| compound | functional | host–guest binding energy for CF4 [kJ/mol] | host–guest binding energy for NF3 [kJ/mol] | ρ [g/cm3] | diameter of the largest free sphere (Df) [Å] |
|---|---|---|---|---|---|
| Rh2(difluoroterephthalate)(fumarate)(pyrazine) | PBE-D4 | 22.4 | 19.6 | 1.04 | 5.3 |